Computed values

monoclinic P21/c HfO₂ doped with 6.25% Ce on the cation sites, film constrained in plane to the (111) net of the polar phase, biaxially strained by +2%, own lowest-energy orientation, alloy modeled by one Hf₃₀Ce₂O₆₄ SQS
functional: r²SCAN
remark: not checked against measurements
total energy relative to the ferroelectric orthorhombic (Pca2_1) film: -9.0 meV per formula unit

antipolar Pbca-Hf₀.₅Zr₀.₅O₂ with 6.25% of the host cations replaced by yttrium and 1.56% of the oxygen sites left vacant to compensate, film constrained in plane to the (001) net of the polar phase, biaxially strained by 0%, own lowest-energy orientation, alloy modeled by one Hf₁₅Zr₁₅Y₂O₆₃ SQS
functional: HSE06 on r²SCAN+rVV10 geometries
remark: not checked against measurements
total energy relative to the ferroelectric orthorhombic (Pca2_1) film: -5.5 meV per formula unit

antipolar orthorhombic (Pbca) Hf0.5Zr0.5O2 with Sc on 6.25% of the cation sites and compensating vacancies on 1.56% of the O sites, clamped to the polar phase's (111) plane at +2% biaxial strain, in its own lowest orientation, one quasi-random Hf15Zr15Sc2O63 cell
functional: r²SCAN+rVV10
remark: not checked against measurements
total energy relative to the ferroelectric orthorhombic (Pca2_1) film: -6.6 meV per formula unit

ZrO₂ + 6.25 at.% Ti (cation basis), orthorhombic Pbca, antipolar, film constrained in plane to the (001) net of the polar phase, biaxially strained by +2%, own lowest-energy orientation, alloy modeled by one Zr₃₀Ti₂O₆₄ SQS
functional: LDA
remark: not checked against measurements
total energy relative to the ferroelectric orthorhombic (Pca2_1) film: -15.6 meV per formula unit

antipolar Pbca-ZrO₂ with 6.25% of the host cations replaced by scandium and 1.56% of the oxygen sites left vacant to compensate, film constrained in plane to the (001) net of the polar phase, biaxially strained by -3%, own lowest-energy orientation, alloy modeled by one Zr₃₀Sc₂O₆₃ SQS
functional: r²SCAN+rVV10
remark: not checked against measurements
total energy relative to the ferroelectric orthorhombic (Pca2_1) film: -83.2 meV per formula unit

Ti-alloyed polar Pca2₁ Hf₀.₅Zr₀.₅O₂ with Ti on 6.25% of cation sites, film constrained in plane to the (111) net of the polar phase, biaxially strained by -3%, own lowest-energy orientation, alloy modeled by one Hf₁₅Zr₁₅Ti₂O₆₄ SQS
functional: LDA
remark: not checked against measurements
total energy relative to the ferroelectric orthorhombic (Pca2_1) film: -0.8 meV per formula unit

antipolar Pbca-Hf₀.₅Zr₀.₅O₂ with 6.25% of the host cations replaced by aluminum and 1.56% of the oxygen sites left vacant to compensate, film constrained in plane to the (001) net of the polar phase, biaxially strained by -2%, own lowest-energy orientation, alloy modeled by one Hf₁₅Zr₁₅Al₂O₆₃ SQS
functional: HSE06 on r²SCAN+rVV10 geometries
remark: not checked against measurements
total energy relative to the ferroelectric orthorhombic (Pca2_1) film: -22.0 meV per formula unit

strontium-doped HfO₂ in the polar Pca2_1 phase, Sr on 3.12% of cation sites with compensating V_O on 1.56% of O sites, film constrained in plane to the (111) net of the polar phase, biaxially strained by -2%, own lowest-energy orientation, alloy modeled by one Hf₃₁SrO₆₃ SQS
functional: r²SCAN+rVV10
remark: not checked against measurements
total energy relative to the ferroelectric orthorhombic (Pca2_1) film: 0.0 meV per formula unit

lanthanum-doped Hf₀.₅Zr₀.₅O₂ in the polar Pca2_1 phase, La on 6.25% of cation sites with compensating V_O on 1.56% of O sites, film constrained in plane to the (111) net of the polar phase, biaxially strained by +1%, own lowest-energy orientation, alloy modeled by one Hf₁₅Zr₁₅La₂O₆₃ SQS
functional: r²SCAN
remark: not checked against measurements
total energy relative to the ferroelectric orthorhombic (Pca2_1) film: 0.0 meV per formula unit

non-polar orthorhombic (Pbcn) HfO2 with Mg on 3.12% of the cation sites and compensating vacancies on 1.56% of the O sites, clamped to the polar phase's (001) plane at -1% biaxial strain, in its own lowest orientation, one quasi-random Hf31MgO63 cell
functional: r²SCAN+rVV10
remark: not checked against measurements
total energy relative to the ferroelectric orthorhombic (Pca2_1) film: 70.7 meV per formula unit

antipolar Pbca-ZrO₂ with 3.12% of the host cations replaced by calcium and 1.56% of the oxygen sites left vacant to compensate, film constrained in plane to the (111) net of the polar phase, biaxially strained by -2%, own lowest-energy orientation, alloy modeled by one Zr₃₁CaO₆₃ SQS
functional: PBEsol
remark: not checked against measurements
total energy relative to the ferroelectric orthorhombic (Pca2_1) film: -16.0 meV per formula unit

polar Pca2₁ orthorhombic ZrO₂, in-plane lattice fixed to the polar phase's (111) plane at +3% biaxial strain, most stable orientation of this phase
functional: HSE06 on r²SCAN+rVV10 geometries
remark: not checked against measurements
total energy relative to the ferroelectric orthorhombic (Pca2_1) film: 0.0 meV per formula unit

antipolar orthorhombic (Pbca) HfO2 with Ca on 3.12% of the cation sites and compensating vacancies on 1.56% of the O sites, clamped to the polar phase's (001) plane at -2% biaxial strain, in its own lowest orientation, one quasi-random Hf31CaO63 cell
functional: r²SCAN
remark: not checked against measurements
total energy relative to the ferroelectric orthorhombic (Pca2_1) film: -45.3 meV per formula unit

monoclinic (P21/c) Hf0.5Zr0.5O2, clamped to the polar phase's (111) plane at +2% biaxial strain, in its own lowest orientation, one quasi-random Hf16Zr16O64 cell
functional: r²SCAN+rVV10
remark: not checked against measurements
total energy relative to the ferroelectric orthorhombic (Pca2_1) film: -14.7 meV per formula unit

polar orthorhombic (Pca21) ZrO2 with Gd on 6.25% of the cation sites and compensating vacancies on 1.56% of the O sites, clamped to the polar phase's (001) plane at +2% biaxial strain, in its own lowest orientation, one quasi-random Zr30Gd2O63 cell
functional: r²SCAN
remark: not checked against measurements
total energy relative to the ferroelectric orthorhombic (Pca2_1) film: -14.0 meV per formula unit

polar orthorhombic (Pca21) ZrO2 with Y on 6.25% of the cation sites and compensating vacancies on 1.56% of the O sites, clamped to the polar phase's (001) plane at -2% biaxial strain, in its own lowest orientation, one quasi-random Zr30Y2O63 cell
functional: r²SCAN+rVV10
remark: not checked against measurements
total energy relative to the ferroelectric orthorhombic (Pca2_1) film: -24.4 meV per formula unit

tetragonal (P42/nmc) Hf₀.₅Zr₀.₅O₂:Gd with Gd at a cation-site fraction of 6.25% and compensating V_O at an O-site fraction of 1.56%, film constrained in plane to the (001) net of the polar phase, biaxially strained by -2%, own lowest-energy orientation, alloy modeled by one Hf₁₅Zr₁₅Gd₂O₆₃ SQS
functional: PBEsol
remark: the same calculation in r2SCAN+rVV10 missed its lab check
total energy relative to the ferroelectric orthorhombic (Pca2_1) film: 6.2 meV per formula unit

HfO₂ in the antipolar orthorhombic phase, space group Pbca (No. 61), in-plane lattice fixed to the polar phase's (101) plane at 0% biaxial strain, most stable orientation of this phase
functional: HSE06 on r²SCAN+rVV10 geometries
remark: not checked against measurements
total energy relative to the ferroelectric orthorhombic (Pca2_1) film: -14.2 meV per formula unit

antipolar orthorhombic (Pbca) Hf0.5Zr0.5O2 with Ca on 3.12% of the cation sites and compensating vacancies on 1.56% of the O sites, clamped to the polar phase's (111) plane at 0% biaxial strain, in its own lowest orientation, one quasi-random Zr16Hf15CaO63 cell
functional: r²SCAN
remark: not checked against measurements
total energy relative to the ferroelectric orthorhombic (Pca2_1) film: -10.6 meV per formula unit

antipolar orthorhombic (Pbca) Hf0.5Zr0.5O2 with Ce on 6.25% of the cation sites, clamped to the polar phase's (001) plane at +1% biaxial strain, in its own lowest orientation, one quasi-random Hf15Zr15Ce2O64 cell
functional: HSE06 on r²SCAN+rVV10 geometries
remark: not checked against measurements
total energy relative to the ferroelectric orthorhombic (Pca2_1) film: -6.0 meV per formula unit

antipolar Pbca-ZrO₂ with 3.12% of the host cations replaced by barium and 1.56% of the oxygen sites left vacant to compensate, film constrained in plane to the (111) net of the polar phase, biaxially strained by -2%, own lowest-energy orientation, alloy modeled by one Zr₃₁BaO₆₃ SQS
functional: r²SCAN+rVV10
remark: not checked against measurements
total energy relative to the ferroelectric orthorhombic (Pca2_1) film: -26.7 meV per formula unit

tetragonal (P42/nmc) Hf0.5Zr0.5O2 with Mg on 3.12% of the cation sites and compensating vacancies on 1.56% of the O sites, clamped to the polar phase's (001) plane at -1% biaxial strain, in its own lowest orientation, one quasi-random Zr16Hf15MgO63 cell
functional: PBEsol
remark: the same calculation in r2SCAN+rVV10 missed its lab check
total energy relative to the ferroelectric orthorhombic (Pca2_1) film: 35.7 meV per formula unit

antipolar Pbca-ZrO₂ with 6.25% of the host cations replaced by aluminum and 1.56% of the oxygen sites left vacant to compensate, film constrained in plane to the (001) net of the polar phase, biaxially strained by -2%, own lowest-energy orientation, alloy modeled by one Zr₃₀Al₂O₆₃ SQS
functional: r²SCAN
remark: not checked against measurements
total energy relative to the ferroelectric orthorhombic (Pca2_1) film: -10.5 meV per formula unit

antipolar Pbca-HfO₂ with 3.12% of the host cations replaced by barium and 1.56% of the oxygen sites left vacant to compensate, film constrained in plane to the (001) net of the polar phase, biaxially strained by +2%, own lowest-energy orientation, alloy modeled by one Hf₃₁BaO₆₃ SQS
functional: r²SCAN
remark: not checked against measurements
total energy relative to the ferroelectric orthorhombic (Pca2_1) film: -28.2 meV per formula unit